Calculated properties

Q: What does hybrid DFT (HSE06) give for the N-Si pair (N_{O}–Si_{In}) in bixbyite indium(III) oxide (Ia-3, no. 206) (charge +1, spin 1/2, on the In site with 6 O at a mean 2.19 Å, about C1 symmetry, nucleus: In with 1 N at 2.12 Å and 4 O at 2.17 to 2.22 Å, 2.12 Å from the atom with the most spin) (remark: this charge is never the stable one; the isotropic part lacks core polarization)?
A: The principal ¹¹⁵In hyperfine value (smallest in size) is -253 MHz, the principal ¹¹⁵In hyperfine value (middle in size) is -259 MHz and the principal ¹¹⁵In hyperfine value (largest in size) is -267 MHz.